Simulation summary

HSE06 run on tetragonal ZrAuAl2 (space group P4/mmm, no. 123), lithium-for-gold substitution, site fraction 1/8 finished: average DOS within approximately ±0.4 eV of the Fermi level = 0.335 states/eV per atom
SCAN run on Sn3GeO8 (space group Pmmm), neutral O vacancy (site 4 of 4), 24-atom cell, from the pure elements (remark: doubtful: it includes the strain energy of another functional's geometry) finished: formation energy = 4.7 eV
PBEsol run on monoclinic Ba2Pd6AlB (space group C2/m, no. 12), neutral barium interstitial, 30 atoms per supercell finished: maximum host-atom displacement Δr_max = 2.335 Å
LAK run on γ-Si3N4, rhodium-for-silicon substitution (4-fold site), x_Rh = 16.7% (remark: doubtful: the moment doesn't fit the electron count, so bands are partly filled on this k-mesh) finished: M_tot per cell = 0.760 Bohr magnetons, maximum local spin moment = 0.555 Bohr magnetons
LDA run on NiCu4Al5 (space group P4/mmm), (101) surface, 5.8 Å film finished: work function Φ = 4.4 eV
r2SCAN run on tetragonal MgZrSb (space group P4/nmm, no. 129) finished: formation energy = -0.6 eV per atom
SOGGA run on monoclinic MnZnF4 (space group P21/c, no. 14), (010)-oriented surface, 7.2 Å thin film (remark: not the ground state) finished: maximum local spin moment = 4.567 Bohr magnetons
r2SCAN run on hexagonal FrScSe2 (space group P63/mmc, no. 194), radium-for-francium substitution, site fraction 1/8 finished: a-axis length = 4.073 Å, lattice parameter c = 16.53 Å, avg. dopant–NN distance (6 neighbors) = 3.450 Å, per-atom volume change ΔV/V0 = -1.298 %
r2SCAN+D3(BJ) run on β-GaS (space group P63/mmc), Ge substituting for S, 1 in 16 finished: a-axis length = 3.633 Å, lattice parameter c = 15.04 Å, avg. dopant–NN distance (3 neighbors) = 2.322 Å, per-atom volume change ΔV/V0 = -0.102 %
r2SCAN run on tetragonal ordered Ge0.125Si0.875 (space group P-4m2, no. 115) finished: computed largest Eg near the Fermi energy = 0.714 eV, computed energy separation between the highest filled and lowest empty states = 0.714 eV
r2SCAN run on rhombohedral Sn2Si7C (space group R3m, no. 160), (11-20)-oriented surface, 3.8 Å thin film finished: computed Eg (direct) = 0.201 eV
HSE06 run on tetragonal SrCrO4 (space group I41/a, no. 88), vanadium-for-chromium substitution, site fraction 1/4 finished: a-axis length = 5.223 Å, lattice parameter c = 12.36 Å, avg. dopant–NN distance (4 neighbors) = 1.698 Å, per-atom volume change ΔV/V0 = 0.856 %